Simulation summary

DFT-r2SCAN run on IrMg₃O₆ (space group P2₁/c) finished: bulk modulus = 151 GPa
r²SCAN+rVV10 run on Si₃PCl (space group Pca2₁) finished: energy of formation = -0.40 eV per atom
DFT-r2SCAN run on ZnAl2Se4 (space group Imma) finished: bulk modulus = 59 GPa [experiment: ZnAl2Se4 (defect chalcopyrite, I-4): bulk modulus = 43.7 GPa (second-order Birch-Murnaghan fit, high-pressure X-ray diffraction)]
r²SCAN+rVV10 run on RuSi₂O₇ (space group P2) finished: net moment = 0.00 μB per atom
DFT-r2SCAN run on Co₂La₃C₃ (space group P1) finished: density = 6.40 g/cm³, energy above competing phases = 263 meV/atom, cohesive energy = 5.50 eV/atom, states at Fermi level = 0.46 per eV per atom
the RPA on formation and cohesion (on r²SCAN's orbitals) run on Al₅B₃C₆ (space group Cm) finished: formation energy by the RPA = -0.10 eV per atom, cohesive energy by the RPA = 5.49 eV per atom
DFT-r2SCAN run on AlO(NO3) (space group P61) finished: bulk modulus = 27 GPa
r²SCAN+rVV10 run on Nb₂CrSe₄ (space group C2/m) finished: gain of a spin spiral over the lowest collinear order = 0.0 meV per magnetic atom, twist of the spin spiral = 0 ° per nm, angle from collinear of the spiral's nearest spins that turn = 0.00 °
DFT-r2SCAN run on Sr3NiPd8 (space group R3m) finished: volume = 19.1 Å³ per atom
r²SCAN+rVV10 run on VMnCuSe₄ (space group P4₁22) finished: computed band gap = 0.00 eV
DFT-r2SCAN run on Ti4CoC2 (space group Cmcm) finished: largest atomic moment = 0.62 μB, magnetisation = 0.00 T, size of the spin polarisation at Fermi level = 0.00 %, lead of parallel spins over the best other order = -4 meV per magnetic atom
DFT-r2SCAN run on ScNi₃F₁₅ (space group R32) finished: energy of formation = -2.12 eV per atom
DFT-HSE06 run on Ni₂CuO₄ (space group C2/c) finished: energy of formation = -0.93 eV per atom
DFT-r2SCAN run on VSrNaO₄ (space group Cmcm) finished: bulk modulus = 69 GPa
DFT-r2SCAN run on Rb3Ni2Cl9 (space group P2/c) finished: computed band gap = 0.18 eV
DFT-r2SCAN run on TiY₂Na₃Se₆ (space group P3̄m1) (remark: the magnetic order is undecided) finished: net moment = 0.00 μB per atom